Calculated properties

ordered Mg0.2Cd0.8Se0.2Te0.8 (Cm, monoclinic), P atom occupying a Te lattice site (site 3 of 4), 1 out of 12 / MACE-MPA-0 (machine-learned potential) / substitution energy E_sub 0.95 eV
Ca2PbBr6, sheet / r²SCAN / E_vac − E_CBM 3.27 eV
ordered Mg1.5Zn0.5In (P4/mmm, tetragonal) / MACE-MPA-0 (machine-learned potential) / elastic stiffness constant C44 13.55 GPa / Poisson's ratio ν_H in the Hill approximation 0.352 / isotropic aggregate V_P 3.538 km s⁻¹ / v_t (polycrystal) 1.690 km s⁻¹ / θ_D from the mean sound velocity 202.8 K
ordered ZrTa0.25Nb0.75N2 (Amm2, orthorhombic), C atom occupying a N lattice site (next to 3 Nb, 1 Ta and 2 Zr), 1 out of 16 / r²SCAN / unit cell dimension a 5.516 angstrom / lattice parameter b 6.161 angstrom / c-axis lattice parameter 10.70 angstrom / doped-site bond distance d_avg, averaged over the 6 nearest neighbours 2.239 angstrom / change in cell volume per atom 0.380 %
HfTaS2Se2 (P3m1), P substituting for S (next to 3 Hf), 1 in 8 / r²SCAN / density of states within about 0.4 eV of the Fermi energy 0.350 states/eV per atom
CuAl2-type FeGe2 / r²SCAN / unit cell dimension a 5.926 angstrom / c-axis lattice parameter 4.910 angstrom; vs experiment: a = 5.906, c = 4.95 Å (CuAl2 type)
B2 VRu (Pm-3m), Rh substituting for V, 1 in 16 / HSE12s / density of states within about 0.4 eV of the Fermi energy 0.562 states/eV per atom
MoSi2-type Ti2Pd (I4/mmm, tetragonal), Re atom occupying a Ti lattice site, 1 out of 18 / LDA / density of states within about 0.4 eV of the Fermi energy 0.910 states/eV per atom
IrAlF6 (R-3, rhombohedral) / HISS / theoretical minimum direct band gap 5.775 eV
SrLaIr4Ge4 (P4/mmm, tetragonal), neutral Ir-on-Ge antisite (site 1 of 2), supercell size: 30 atoms, reference: pure elements / PBEsol / ΔE_f 1.32 eV
Pd6Ag5Sn (P2/m, monoclinic), neutral Ag-on-Pd antisite (next to 6 Ag, 4 Pd and 2 Sn), supercell size: 24 atoms, reference: pure elements / HSE06 (remark: doubtful: it includes the strain energy of another functional's geometry) / ΔE_f 0.59 eV
RbLi2YCl6 (R-3, rhombohedral), (11-20) surface plane, 9.7 Å thick film / PBEsol / specific surface energy 0.25 J m-2